Al (space group Fm-3m), interstitial H, under 1 bar of H2, if no compound forms; DFT-r2SCAN; log₁₀ solubility of H (H/host atomic ratio) at 100 °C -14.3; log₁₀ solubility of H (H/host atomic ratio) at 400 °C -9.2; log₁₀ solubility of H (H/host atomic ratio) at 800 °C -6.8
NiSi (space group Pnma, orthorhombic), H_i defect, P_H2 = 1 bar, solid solution only, compounds not considered; RPBE on rescaled r2SCAN geometries (remark: not checked against measurements); log₁₀ solubility of H (H/host atomic ratio) at 100 °C -18.3; log₁₀ solubility of H (H/host atomic ratio) at 400 °C -11.8; log₁₀ solubility of H (H/host atomic ratio) at 800 °C -8.7
W (space group Pm-3n, cubic), H bound to a monovacancy, the lowest of the inequivalent W sites, vacancies in equilibrium, under 1 bar of H2, if no compound forms; r2SCAN+rVV10 on rescaled r2SCAN geometries (remark: not checked against measurements); log₁₀ solubility of H (H/host atomic ratio) at 100 °C -49.4; log₁₀ solubility of H (H/host atomic ratio) at 400 °C -28.6; log₁₀ solubility of H (H/host atomic ratio) at 800 °C -18.9
TaB2 (space group P6/mmm), interstitial H, under 1 bar of H2, if no compound forms; RPBE on rescaled r2SCAN geometries (remark: not checked against measurements; the real crystal is probably full of vacancies, unlike this ideal one); log₁₀ solubility of H (H/host atomic ratio) at 100 °C -40.2; log₁₀ solubility of H (H/host atomic ratio) at 400 °C -23.9; log₁₀ solubility of H (H/host atomic ratio) at 800 °C -16.3
Nb2N (space group P-31m, trigonal), H_i defect, P_H2 = 1 bar, solid solution only, compounds not considered; DFT-r2SCAN (remark: not checked against measurements); log₁₀ solubility of H (H/host atomic ratio) at 100 °C -2.8; log₁₀ solubility of H (H/host atomic ratio) at 400 °C -3.3; log₁₀ solubility of H (H/host atomic ratio) at 800 °C -3.4
Nb (space group Im-3m, cubic), H bound to a monovacancy, equilibrium vacancies, 1 bar H2, compound formation excluded; DFT-r2SCAN (remark: not checked against measurements); log₁₀ solubility of H (H/host atomic ratio) at 100 °C -29.6; log₁₀ solubility of H (H/host atomic ratio) at 400 °C -17.5; log₁₀ solubility of H (H/host atomic ratio) at 800 °C -11.8
Ni3Si (space group Pm-3m, cubic), H_i defect, P_H2 = 1 bar, solid solution only, compounds not considered; r2SCAN+rVV10 on rescaled r2SCAN geometries (remark: not checked against measurements); log₁₀ solubility of H (H/host atomic ratio) at 100 °C -2.0; log₁₀ solubility of H (H/host atomic ratio) at 400 °C -3.0; log₁₀ solubility of H (H/host atomic ratio) at 800 °C -3.4
Mo2C (space group Pbcn, orthorhombic), H_i defect, P_H2 = 1 bar, solid solution only, compounds not considered; RPBE on rescaled r2SCAN geometries (remark: not checked against measurements); log₁₀ solubility of H (H/host atomic ratio) at 100 °C -7.6; log₁₀ solubility of H (H/host atomic ratio) at 400 °C -5.8; log₁₀ solubility of H (H/host atomic ratio) at 800 °C -5.0
Fe (space group Im-3m), interstitial H, ferromagnetic, under 1 bar of H2, if no compound forms; PBEsol on rescaled RPBE geometries; log₁₀ solubility of H (H/host atomic ratio) at 100 °C -5.4; log₁₀ solubility of H (H/host atomic ratio) at 400 °C -4.2; log₁₀ solubility of H (H/host atomic ratio) at 800 °C -3.7
Ni (space group Fm-3m, cubic), H_i defect, ferromagnetic, p(H2) = 1 bar, assuming no compound formation; PBEsol on rescaled RPBE geometries; log₁₀ solubility of H (H/host atomic ratio) at 400 °C -2.3; log₁₀ solubility of H (H/host atomic ratio) at 800 °C -2.6
TiSi2 (space group Cmcm, orthorhombic), H_i defect, P_H2 = 1 bar, solid solution only, compounds not considered; RPBE on rescaled r2SCAN geometries (remark: not checked against measurements); log₁₀ solubility of H (H/host atomic ratio) at 100 °C -20.0; log₁₀ solubility of H (H/host atomic ratio) at 400 °C -12.6; log₁₀ solubility of H (H/host atomic ratio) at 800 °C -9.1
TiB2 (space group P6/mmm), interstitial H, under 1 bar of H2, if no compound forms; r2SCAN+rVV10 on rescaled r2SCAN geometries (remark: not checked against measurements); log₁₀ solubility of H (H/host atomic ratio) at 100 °C -24.5; log₁₀ solubility of H (H/host atomic ratio) at 400 °C -15.1; log₁₀ solubility of H (H/host atomic ratio) at 800 °C -10.8
Pt (space group Fm-3m, cubic), H_i defect, P_H2 = 1 bar, solid solution only, compounds not considered; DFT-r2SCAN (remark: run without spin, though r2SCAN would give the crystal moments); log₁₀ solubility of H (H/host atomic ratio) at 100 °C -9.9; log₁₀ solubility of H (H/host atomic ratio) at 400 °C -6.6; log₁₀ solubility of H (H/host atomic ratio) at 800 °C -5.0
HfC (space group Fm-3m, cubic), H_i defect, P_H2 = 1 bar, solid solution only, compounds not considered; RPBE on rescaled r2SCAN geometries (remark: not checked against measurements); log₁₀ solubility of H (H/host atomic ratio) at 100 °C -17.6; log₁₀ solubility of H (H/host atomic ratio) at 400 °C -11.1; log₁₀ solubility of H (H/host atomic ratio) at 800 °C -8.2
Pd2Si (space group P-62m, hexagonal), H_i defect, P_H2 = 1 bar, solid solution only, compounds not considered; DFT-r2SCAN (remark: not checked against measurements); log₁₀ solubility of H (H/host atomic ratio) at 100 °C -12.2; log₁₀ solubility of H (H/host atomic ratio) at 400 °C -8.0; log₁₀ solubility of H (H/host atomic ratio) at 800 °C -6.0
TiAl (space group P4/mmm, tetragonal), H_i defect, P_H2 = 1 bar, solid solution only, compounds not considered; r2SCAN+rVV10 on rescaled r2SCAN geometries (remark: not checked against measurements; run without spin, though r2SCAN would give the crystal moments; beyond the dilute limit, so only a formal value); log₁₀ solubility of H (H/host atomic ratio) at 100 °C -1.4
W2C (space group P-31m, trigonal), H_i defect, P_H2 = 1 bar, solid solution only, compounds not considered; RPBE on rescaled r2SCAN geometries (remark: not checked against measurements); log₁₀ solubility of H (H/host atomic ratio) at 100 °C -12.9; log₁₀ solubility of H (H/host atomic ratio) at 400 °C -8.6; log₁₀ solubility of H (H/host atomic ratio) at 800 °C -6.5
Ir (space group Fm-3m, cubic), H bound to a monovacancy, equilibrium vacancies, 1 bar H2, compound formation excluded; RPBE on rescaled r2SCAN geometries (remark: not checked against measurements); log₁₀ solubility of H (H/host atomic ratio) at 100 °C -25.3; log₁₀ solubility of H (H/host atomic ratio) at 400 °C -15.2; log₁₀ solubility of H (H/host atomic ratio) at 800 °C -10.4
Ta2C (space group P-3m1, trigonal), H_i defect, P_H2 = 1 bar, solid solution only, compounds not considered; r2SCAN+rVV10 on rescaled r2SCAN geometries (remark: not checked against measurements; beyond the dilute limit, so only a formal value); log₁₀ solubility of H (H/host atomic ratio) at 100 °C -1.0
V (space group Im-3m), interstitial H, under 1 bar of H2, if no compound forms; DFT-r2SCAN (remark: run without spin, though r2SCAN would give the crystal moments; beyond the dilute limit, so only a formal value); log₁₀ solubility of H (H/host atomic ratio) at 100 °C 2.6; log₁₀ solubility of H (H/host atomic ratio) at 400 °C 0.2; log₁₀ solubility of H (H/host atomic ratio) at 800 °C -1.0
OsAl (space group Pm-3m), interstitial H, under 1 bar of H2, if no compound forms; PBEsol on rescaled r2SCAN geometries (remark: not checked against measurements); log₁₀ solubility of H (H/host atomic ratio) at 100 °C -9.6; log₁₀ solubility of H (H/host atomic ratio) at 400 °C -6.6; log₁₀ solubility of H (H/host atomic ratio) at 800 °C -5.2
Ta2N (space group P-31m, trigonal), H_i defect, P_H2 = 1 bar, solid solution only, compounds not considered; RPBE on rescaled r2SCAN geometries (remark: not checked against measurements); log₁₀ solubility of H (H/host atomic ratio) at 100 °C -9.3; log₁₀ solubility of H (H/host atomic ratio) at 400 °C -6.8; log₁₀ solubility of H (H/host atomic ratio) at 800 °C -5.6
Hf (space group P63/mmc), interstitial H, under 1 bar of H2, if no compound forms; RPBE on rescaled r2SCAN geometries (remark: beyond the dilute limit, so only a formal value); log₁₀ solubility of H (H/host atomic ratio) at 100 °C -0.9; log₁₀ solubility of H (H/host atomic ratio) at 400 °C -1.9
Ni3Al (space group Pm-3m, cubic), H_i defect, P_H2 = 1 bar, solid solution only, compounds not considered; RPBE on rescaled r2SCAN geometries (remark: not checked against measurements; run without spin, though r2SCAN would give the crystal moments); log₁₀ solubility of H (H/host atomic ratio) at 800 °C -2.5
Mo (space group Im-3m, cubic), H bound to a monovacancy, equilibrium vacancies, 1 bar H2, compound formation excluded; RPBE on rescaled r2SCAN geometries (remark: not checked against measurements); log₁₀ solubility of H (H/host atomic ratio) at 100 °C -35.9; log₁₀ solubility of H (H/host atomic ratio) at 400 °C -20.8; log₁₀ solubility of H (H/host atomic ratio) at 800 °C -13.7
HfN (space group Fm-3m), interstitial H, under 1 bar of H2, if no compound forms; r2SCAN+rVV10 on rescaled r2SCAN geometries (remark: not checked against measurements); log₁₀ solubility of H (H/host atomic ratio) at 100 °C -23.4; log₁₀ solubility of H (H/host atomic ratio) at 400 °C -14.6; log₁₀ solubility of H (H/host atomic ratio) at 800 °C -10.6
Ta2AlC (space group P63/mmc, hexagonal), H_i defect, P_H2 = 1 bar, solid solution only, compounds not considered; r2SCAN+rVV10 on rescaled r2SCAN geometries (remark: not checked against measurements); log₁₀ solubility of H (H/host atomic ratio) at 100 °C -7.8; log₁₀ solubility of H (H/host atomic ratio) at 400 °C -5.9; log₁₀ solubility of H (H/host atomic ratio) at 800 °C -5.0
ZrB2 (space group P6/mmm, hexagonal), H_i defect, P_H2 = 1 bar, solid solution only, compounds not considered; PBEsol on rescaled r2SCAN geometries (remark: not checked against measurements); log₁₀ solubility of H (H/host atomic ratio) at 100 °C -20.8; log₁₀ solubility of H (H/host atomic ratio) at 400 °C -13.1; log₁₀ solubility of H (H/host atomic ratio) at 800 °C -9.6
Rh (space group Fm-3m), H trapped at a vacancy, vacancies in equilibrium, under 1 bar of H2, if no compound forms; DFT-r2SCAN (remark: not checked against measurements); log₁₀ solubility of H (H/host atomic ratio) at 100 °C -23.8; log₁₀ solubility of H (H/host atomic ratio) at 400 °C -14.3; log₁₀ solubility of H (H/host atomic ratio) at 800 °C -9.9
TaN (space group P-62m, hexagonal), H_i defect, P_H2 = 1 bar, solid solution only, compounds not considered; PBEsol on rescaled r2SCAN geometries (remark: not checked against measurements); log₁₀ solubility of H (H/host atomic ratio) at 100 °C -15.1; log₁₀ solubility of H (H/host atomic ratio) at 400 °C -10.1; log₁₀ solubility of H (H/host atomic ratio) at 800 °C -7.8
TiAl3 (space group I4/mmm, tetragonal), H_i defect, P_H2 = 1 bar, solid solution only, compounds not considered; RPBE on rescaled r2SCAN geometries (remark: not checked against measurements); log₁₀ solubility of H (H/host atomic ratio) at 100 °C -7.5; log₁₀ solubility of H (H/host atomic ratio) at 400 °C -5.7; log₁₀ solubility of H (H/host atomic ratio) at 800 °C -4.8
Ru (space group P63/mmc, hexagonal), H bound to a monovacancy, equilibrium vacancies, 1 bar H2, compound formation excluded; r2SCAN+rVV10 on rescaled r2SCAN geometries (remark: not checked against measurements); log₁₀ solubility of H (H/host atomic ratio) at 100 °C -39.7; log₁₀ solubility of H (H/host atomic ratio) at 400 °C -23.4; log₁₀ solubility of H (H/host atomic ratio) at 800 °C -15.8